Relaxed structures from a DFT study of an ordered monolayer of the thiol C6H6S (R-SH → RS* + ½ H2, R = phenyl) on bare Ir(111)

They can include metastable forms, forms that only their symmetry keeps from distorting, and reference structures, such as a clean host or a free molecule. Many lattices were held, and may come from another functional. Learned potentials proposed many of the starting structures, and made any amorphous part.

A slab (12 C, 10 H, 24 Ir and 2 S atoms), relaxed in rev-vdW-DF2 with the first 12 atoms held:
48
Lattice="-8.1328 0 0 0 -4.6954 0 0 0 30" pbc="T T F"
Ir -5.422 -3.13 1
Ir -2.711 -3.13 1
Ir 0 -3.13 1
Ir -6.777 -0.783 1
Ir -4.066 -0.783 1
Ir -1.355 -0.783 1
Ir -6.777 -3.913 3.213
Ir -4.066 -3.913 3.213
Ir -1.355 -3.913 3.213
Ir -5.422 -1.565 3.213
Ir -2.711 -1.565 3.213
Ir 0 -1.565 3.213
Ir -4.066 -2.371 5.447
Ir -1.35 -2.355 5.394
Ir -5.417 -0.008 5.394
Ir -0.004 -0.021 5.449
Ir -2.694 -4.691 5.454
Ir -6.76 -2.345 5.453
Ir -8.118 -3.143 7.587
Ir -4.055 -0.798 7.583
Ir -5.409 -3.117 7.687
Ir -2.713 -3.138 7.697
Ir -6.787 -0.793 7.679
Ir -1.356 -0.776 7.7
S -5.758 -4.512 9.513
S -1.536 -2.218 9.521
H -3.331 -4.643 10.462
C -6.559 -3.983 11.024
C -2.299 -1.738 11.085
H -7.864 -1 11.098
H -5.295 -2.234 11.22
C -3.109 -0.622 11.291
C -5.996 -2.908 11.723
C -7.445 -0.163 11.658
H -1.251 -3.388 11.981
C -1.915 -2.545 12.161
C -3.594 -0.376 12.578
H -4.242 -4.213 12.748
C -7.735 -4.683 13.012
C -6.293 -2.746 13.077
C -2.373 -2.268 13.447
H -0.288 -0.682 13.503
H -5.84 -1.919 13.625
C -7.147 -3.639 13.729
C -3.23 -1.188 13.655
H -2.065 -2.909 14.277
H -3.607 -0.964 14.657
H -7.361 -3.515 14.794

A slab (12 C, 10 H, 24 Ir and 2 S atoms), relaxed in rev-vdW-DF2 with the first 12 atoms held:
48
Lattice="-1.3555 7.0432 0 -5.4218 0 0 0 0 30" pbc="T T F"
Ir -5.422 1.565 1
Ir -2.711 1.565 1
Ir -4.066 3.913 1
Ir -1.355 3.913 1
Ir -5.422 6.261 1
Ir -2.711 6.261 1
Ir -4.066 0.782 3.213
Ir -1.355 0.782 3.213
Ir -5.422 3.13 3.213
Ir -2.711 3.13 3.213
Ir -4.066 5.478 3.213
Ir -1.355 5.478 3.213
Ir -4.063 2.338 5.434
Ir -1.365 2.345 5.426
Ir -5.423 4.688 5.419
Ir -4.073 7.039 5.404
Ir -1.366 7.037 5.441
Ir -2.716 4.69 5.469
Ir -5.405 1.525 7.63
Ir -5.459 6.251 7.601
Ir -2.707 1.552 7.661
Ir -4.05 3.911 7.663
Ir -1.387 3.941 7.666
Ir -2.718 6.25 7.688
S -5.39 3.179 9.395
S -2.493 0.108 9.522
H -6.528 6.457 10.464
H -2.961 4.378 10.582
C -1.601 0.356 11.066
C -4.935 3.64 11.066
C -1.683 6.873 11.297
C -3.684 4.172 11.38
H -1.421 2.971 11.785
H -3.345 1.3 11.925
C -2.361 0.871 12.126
C -5.874 3.374 12.063
C -6.611 6.843 12.604
C -3.391 4.42 12.722
H -5.635 6.396 12.794
H -2.429 4.849 12.982
C -1.864 0.82 13.427
C -5.561 3.615 13.398
C -0.597 0.285 13.67
C -4.312 4.138 13.731
H -2.473 1.211 14.248
H -0.878 3.397 14.173
H -0.206 0.233 14.689
H -4.057 4.343 14.774

A slab (12 C, 10 H, 24 Ir and 2 S atoms), relaxed in rev-vdW-DF2 with the first 12 atoms held:
48
Lattice="-1.3555 7.0432 0 -5.4218 0 0 0 0 30" pbc="T T F"
Ir -5.422 1.565 1
Ir -2.711 1.565 1
Ir -4.066 3.913 1
Ir -1.355 3.913 1
Ir -5.422 6.261 1
Ir -2.711 6.261 1
Ir -4.066 0.782 3.213
Ir -1.355 0.782 3.213
Ir -5.422 3.13 3.213
Ir -2.711 3.13 3.213
Ir -4.066 5.478 3.213
Ir -1.355 5.478 3.213
Ir -2.712 -0.001 5.389
Ir -4.065 2.345 5.424
Ir -1.357 2.343 5.42
Ir -5.422 4.71 5.43
Ir -5.422 0.009 5.473
Ir -2.725 4.694 5.453
Ir -2.669 1.579 7.621
Ir -1.371 3.917 7.577
Ir -2.674 6.23 7.647
Ir -5.426 1.589 7.7
Ir -4.072 3.898 7.705
Ir -5.437 6.236 7.669
S -4.065 7.022 9.338
S -4.611 2.66 9.66
H -1.967 4.053 9.846
C -1.548 3.834 10.839
C -5.713 3.241 10.961
H -6.323 6.279 10.955
C -2.975 0.039 11.102
H -1.024 0.874 11.487
C -5.542 6.637 11.629
C -1.954 0.516 11.925
H -3.255 4.642 11.871
C -2.281 4.161 11.98
C -5.199 2.974 12.245
H -4.229 2.482 12.342
C -5.717 6.657 13.013
C -2.146 0.526 13.306
C -1.773 3.89 13.252
C -5.931 3.309 13.381
H -1.234 6.309 13.434
C -3.346 0.07 13.854
H -1.354 0.902 13.954
H -2.36 4.143 14.14
H -5.513 3.1 14.371
H -3.492 0.074 14.937

A slab (12 C, 10 H, 28 Ir and 2 S atoms), relaxed in rev-vdW-DF2 with the first 14 atoms held:
52
Lattice="-9.4882 -2.3477 0 0 -4.6954 0 0 0 30" pbc="T T F"
Ir -6.777 -5.478 1
Ir -4.066 -5.478 1
Ir -8.133 -3.13 1
Ir -5.422 -3.13 1
Ir -2.711 -3.13 1
Ir 0 -3.13 1
Ir -1.355 -0.783 1
Ir -8.133 -6.261 3.213
Ir -6.777 -3.913 3.213
Ir -4.066 -3.913 3.213
Ir -1.355 -3.913 3.213
Ir -5.422 -1.565 3.213
Ir -2.711 -1.565 3.213
Ir 0 -1.565 3.213
Ir -8.141 -4.706 5.427
Ir -5.415 -4.694 5.416
Ir -2.706 -4.688 5.445
Ir -0.001 -4.695 5.41
Ir -6.769 -2.354 5.422
Ir -4.063 -2.34 5.432
Ir -1.347 -2.335 5.446
Ir -6.799 -5.505 7.596
Ir -8.1 -3.161 7.593
Ir -2.704 -3.079 7.587
Ir -9.466 -5.474 7.715
Ir -4.078 -5.486 7.689
Ir -5.46 -3.129 7.694
Ir -1.36 -0.784 7.715
S -4.551 -4.173 9.544
S -0.342 -4.484 9.58
H -7.039 -3.148 10.627
C -5.666 -4.808 10.8
C -1.253 -3.773 10.955
H -9.35 -4.486 11.092
H -2.694 -0.667 11.088
C -6.709 -3.988 11.245
H -4.444 -1.859 11.208
C -5.238 -5.897 11.574
C -2.308 -4.46 11.56
C -0.684 -2.66 11.582
C -7.271 -4.222 12.498
C -5.813 -6.118 12.824
C -2.808 -4.017 12.787
C -1.163 -2.249 12.825
H -8.048 -3.548 12.864
C -6.82 -5.273 13.298
H -3.637 -4.554 13.252
H -0.717 -1.383 13.32
C -2.231 -2.919 13.426
H -5.466 -2.263 13.43
H -7.257 -5.436 14.286
H -2.612 -2.585 14.395

A slab (12 C, 10 H, 28 Ir and 2 S atoms), relaxed in rev-vdW-DF2 with the first 14 atoms held:
52
Lattice="-9.4882 -2.3477 0 0 -4.6954 0 0 0 30" pbc="T T F"
Ir -6.777 -5.478 1
Ir -4.066 -5.478 1
Ir -8.133 -3.13 1
Ir -5.422 -3.13 1
Ir -2.711 -3.13 1
Ir 0 -3.13 1
Ir -1.355 -0.783 1
Ir -8.133 -6.261 3.213
Ir -6.777 -3.913 3.213
Ir -4.066 -3.913 3.213
Ir -1.355 -3.913 3.213
Ir -5.422 -1.565 3.213
Ir -2.711 -1.565 3.213
Ir 0 -1.565 3.213
Ir -5.435 -4.687 5.439
Ir -2.704 -4.692 5.413
Ir -9.485 -2.349 5.43
Ir -6.785 -2.344 5.393
Ir -4.068 -2.35 5.412
Ir -1.351 -2.334 5.438
Ir -8.143 -4.7 5.484
Ir -4.052 -5.475 7.602
Ir -8.125 -3.151 7.65
Ir -5.372 -3.152 7.644
Ir -2.747 -3.103 7.596
Ir -6.761 -5.474 7.665
Ir -0.031 -3.123 7.703
Ir -1.385 -0.793 7.691
S -6.76 -2.256 9.436
S -0.705 -4.378 9.604
H -3.357 -5.454 10.298
H -8.253 -4.59 10.427
C -2.003 -3.813 10.708
C -3.101 -4.638 10.984
C -7.021 -6.242 11.075
C -7.833 -5.124 11.284
H -0.873 -2.077 11.308
C -1.685 -2.754 11.57
H -5.784 -3.073 11.955
C -6.426 -2.215 12.148
C -3.814 -4.45 12.167
H -4.649 -5.115 12.396
C -8.082 -4.71 12.594
H -8.72 -3.84 12.77
C -2.39 -2.589 12.759
C -3.438 -3.456 13.074
C -6.663 -1.773 13.45
H -2.124 -1.773 13.435
C -7.505 -5.378 13.677
H -3.977 -3.343 14.018
H -6.198 -2.296 14.29
H -7.705 -5.04 14.696

A slab (12 C, 10 H, 28 Ir and 2 S atoms), relaxed in rev-vdW-DF2 with the first 14 atoms held:
52
Lattice="-5.4218 -4.6954 0 1.3555 -7.0432 0 0 0 30" pbc="T T F"
Ir -4.066 -10.174 1
Ir -2.711 -7.826 1
Ir 0 -7.826 1
Ir -4.066 -5.478 1
Ir -1.355 -5.478 1
Ir -2.711 -3.13 1
Ir 0 -3.13 1
Ir -4.066 -8.608 3.213
Ir -1.355 -8.608 3.213
Ir -2.711 -6.261 3.213
Ir 0 -6.261 3.213
Ir -4.066 -3.913 3.213
Ir -1.355 -3.913 3.213
Ir 0 -1.565 3.213
Ir -2.707 -9.386 5.427
Ir -4.058 -7.02 5.446
Ir -1.355 -7.046 5.407
Ir -5.397 -4.699 5.443
Ir -2.709 -4.7 5.414
Ir 0.022 -4.704 5.43
Ir -1.35 -2.349 5.401
Ir -0.027 -7.858 7.608
Ir -1.338 -5.465 7.593
Ir -0.035 -3.163 7.597
Ir -2.678 -3.109 7.598
Ir -4.102 -10.182 7.67
Ir -2.703 -7.822 7.67
Ir -4.093 -5.511 8.007
S -3.022 -10.801 9.61
S -3.127 -6.831 9.72
H -0.723 -2.175 9.909
H -0.484 -6.068 10.276
C -4.322 -7.57 10.847
C -0.283 -2.686 10.772
C -3.968 -11.314 11.049
C 0.075 -6.442 11.139
C -1.097 -3.074 11.836
H -2.175 -2.907 11.763
H -2.684 -8.344 12.035
C -3.761 -8.169 11.987
H -3.493 -4.817 12.069
C -4.576 -4.696 12.158
C -0.56 -6.702 12.354
H -1.633 -6.524 12.442
C -0.536 -3.62 12.991
C -4.577 -8.522 13.06
C -5.226 -4.975 13.358
C 0.167 -7.153 13.458
H -1.172 -3.891 13.838
H -4.132 -8.982 13.945
H -4.651 -5.332 14.216
H -0.342 -7.358 14.403

A slab (12 C, 10 H, 28 Ir and 2 S atoms), relaxed in rev-vdW-DF2 with the first 14 atoms held:
52
Lattice="-9.4882 -2.3477 0 0 -4.6954 0 0 0 30" pbc="T T F"
Ir -6.777 -5.478 1
Ir -4.066 -5.478 1
Ir -8.133 -3.13 1
Ir -5.422 -3.13 1
Ir -2.711 -3.13 1
Ir 0 -3.13 1
Ir -1.355 -0.783 1
Ir -8.133 -6.261 3.213
Ir -6.777 -3.913 3.213
Ir -4.066 -3.913 3.213
Ir -1.355 -3.913 3.213
Ir -5.422 -1.565 3.213
Ir -2.711 -1.565 3.213
Ir 0 -1.565 3.213
Ir -5.425 -4.706 5.409
Ir -2.714 -4.701 5.403
Ir -9.48 -2.352 5.408
Ir -4.065 -2.37 5.448
Ir -1.355 -2.352 5.416
Ir -8.134 -4.705 5.464
Ir -6.769 -2.345 5.457
Ir -4.048 -5.51 7.583
Ir -8.149 -3.11 7.608
Ir -1.353 -0.796 7.593
Ir -9.483 -5.456 7.711
Ir -6.803 -5.481 7.713
Ir -5.401 -3.136 7.686
Ir -2.72 -3.131 7.681
S -1.426 -3.668 9.549
S -5.828 -4.456 9.571
H -3.13 -1.237 10.058
H -8.516 -4.925 10.808
C -6.804 -3.606 10.814
C -1.929 -2.749 11.026
H -5.196 -2.197 11.044
C -2.794 -1.654 11.014
C -8.011 -4.098 11.313
C -6.137 -2.557 11.459
H -3.94 -4.97 12.202
H -0.872 -4.192 12.234
C -1.543 -3.331 12.24
C -3.262 -1.133 12.22
C -8.524 -3.538 12.487
C -6.663 -2.003 12.622
H -9.453 -3.929 12.9
H -6.143 -5.873 13.117
C -7.856 -2.505 13.146
C -2.031 -2.815 13.442
C -2.892 -1.716 13.436
H -8.273 -2.082 14.064
H -1.739 -3.282 14.387
H -3.278 -1.314 14.375

A slab (12 C, 10 H, 32 Ir and 2 S atoms), relaxed in rev-vdW-DF2 with the first 16 atoms held:
56
Lattice="-8.1328 4.6954 0 -2.7109 -4.6954 0 0 0 30" pbc="T T F"
Ir -2.711 -3.13 1
Ir -6.777 -0.783 1
Ir -4.066 -0.783 1
Ir -1.355 -0.783 1
Ir -8.133 1.565 1
Ir -5.422 1.565 1
Ir -2.711 1.565 1
Ir -6.777 3.913 1
Ir -5.422 -1.565 3.213
Ir -2.711 -1.565 3.213
Ir -9.488 0.783 3.213
Ir -6.777 0.783 3.213
Ir -4.066 0.783 3.213
Ir -1.355 0.782 3.213
Ir -8.133 3.13 3.213
Ir -5.422 3.13 3.213
Ir -4.059 -2.359 5.447
Ir -1.358 -2.352 5.425
Ir -6.77 -2.347 5.418
Ir -10.837 0.001 5.418
Ir -8.125 -0.011 5.448
Ir -5.425 -0.004 5.425
Ir -2.714 0.009 5.425
Ir -6.78 2.357 5.425
Ir -4.032 -0.77 7.6
Ir -1.388 -0.79 7.597
Ir -8.099 1.577 7.6
Ir -5.455 1.558 7.597
Ir -2.704 -3.121 7.691
Ir -6.769 -0.774 7.692
Ir -2.713 1.554 7.692
Ir -6.779 3.903 7.692
S -6.267 -2.046 9.58
S -10.335 0.303 9.579
H -1.533 -1.667 10.413
H -5.585 0.676 10.42
C -5.056 -1.393 10.731
C -9.125 0.963 10.728
C -5.02 -0.03 11.036
C -9.096 2.327 11.029
H -4.404 -3.385 11.272
H -8.463 -1.024 11.274
C -4.363 -2.322 11.524
C -8.426 0.04 11.522
C -4.291 0.404 12.145
C -8.363 2.769 12.132
H -4.269 1.47 12.389
H -8.342 3.836 12.371
C -3.644 -1.876 12.632
C -7.704 0.493 12.624
C -3.61 -0.513 12.947
C -7.672 1.858 12.934
H -3.098 -2.595 13.247
H -7.152 -0.221 13.241
H -3.046 -0.166 13.817
H -7.104 2.21 13.798

A slab (12 C, 10 H, 32 Ir and 2 S atoms), relaxed in rev-vdW-DF2 with the first 16 atoms held:
56
Lattice="-10.8437 0 0 0 -4.6954 0 0 0 30" pbc="T T F"
Ir -8.133 -3.13 1
Ir -5.422 -3.13 1
Ir -2.711 -3.13 1
Ir 0 -3.13 1
Ir -9.488 -0.783 1
Ir -6.777 -0.783 1
Ir -4.066 -0.783 1
Ir -1.355 -0.783 1
Ir -9.488 -3.913 3.213
Ir -6.777 -3.913 3.213
Ir -4.066 -3.913 3.213
Ir -1.355 -3.913 3.213
Ir -8.133 -1.565 3.213
Ir -5.422 -1.565 3.213
Ir -2.711 -1.565 3.213
Ir 0 -1.565 3.213
Ir -10.838 -4.686 5.446
Ir -5.416 -4.686 5.447
Ir -9.491 -2.346 5.416
Ir -6.772 -2.349 5.422
Ir -4.069 -2.345 5.416
Ir -1.35 -2.348 5.422
Ir -8.138 -0.007 5.424
Ir -2.716 -0.007 5.424
Ir -8.108 -3.16 7.595
Ir -2.686 -3.16 7.595
Ir -6.807 -0.763 7.597
Ir -1.385 -0.763 7.597
Ir -5.434 -3.132 7.691
Ir -0.013 -3.131 7.692
Ir -9.476 -0.781 7.691
Ir -4.055 -0.781 7.691
S -10 -2.061 9.577
S -4.578 -2.063 9.577
H -7.277 -2.83 10.417
H -1.858 -2.816 10.424
C -5.748 -1.338 10.728
C -0.323 -1.329 10.726
C -6.946 -1.989 11.034
C -1.522 -1.975 11.037
H -9.76 -4.466 11.259
H -4.349 -4.472 11.268
C -10.702 -0.264 11.515
C -5.289 -0.274 11.522
C -7.685 -1.576 12.144
C -2.257 -1.556 12.148
H -8.62 -2.088 12.388
H -3.192 -2.064 12.396
C -6.032 -4.573 12.631
C -0.597 -4.557 12.626
C -7.229 -0.53 12.949
C -1.795 -0.509 12.948
H -5.681 -3.742 13.249
H -0.242 -3.725 13.24
H -7.808 -0.218 13.821
H -2.371 -0.193 13.822

A slab (12 C, 10 H, 32 Ir and 2 S atoms), relaxed in rev-vdW-DF2 with the first 16 atoms held:
56
Lattice="-6.7773 -2.3477 0 1.3555 -7.0432 0 0 0 30" pbc="T T F"
Ir -5.422 -7.826 1
Ir -2.711 -7.826 1
Ir -4.066 -5.478 1
Ir -1.355 -5.478 1
Ir -5.422 -3.13 1
Ir -2.711 -3.13 1
Ir 0 -3.13 1
Ir -1.355 -0.783 1
Ir -4.066 -8.608 3.213
Ir -5.422 -6.261 3.213
Ir -2.711 -6.261 3.213
Ir 0 -6.261 3.213
Ir -4.066 -3.913 3.213
Ir -1.355 -3.913 3.213
Ir -2.711 -1.565 3.213
Ir 0 -1.565 3.213
Ir -5.415 -9.387 5.444
Ir -4.083 -7.043 5.417
Ir -1.358 -7.035 5.418
Ir -5.424 -4.687 5.417
Ir -2.703 -4.692 5.445
Ir -0.003 -4.696 5.412
Ir -4.071 -2.348 5.413
Ir -1.372 -2.347 5.417
Ir -2.725 -7.791 7.596
Ir -4.062 -5.512 7.598
Ir -0.014 -3.095 7.595
Ir -1.351 -0.816 7.598
Ir -5.415 -7.815 7.693
Ir -1.359 -5.493 7.696
Ir -5.425 -3.145 7.695
Ir -2.704 -3.12 7.693
S -0.008 -5.267 9.58
S -4.075 -2.92 9.58
H -2.022 -7.22 10.427
H -6.091 -4.87 10.43
C 0.034 -6.637 10.737
C -4.035 -4.289 10.737
C -1.127 -7.353 11.043
C -5.196 -5.004 11.045
H -4.693 -8.548 11.276
H -1.983 -3.856 11.273
C 1.185 -6.769 11.53
C -2.882 -4.423 11.528
C -5.203 -5.853 12.152
C -2.49 -1.16 12.15
H 0.665 -4.061 12.397
H -3.399 -1.717 12.394
C -2.904 -5.27 12.634
C -0.192 -0.574 12.635
C -4.065 -5.984 12.951
C -1.353 -1.29 12.95
H -2.006 -5.383 13.247
H -6.072 -3.033 13.249
H -4.08 -6.648 13.819
H -1.367 -1.954 13.818
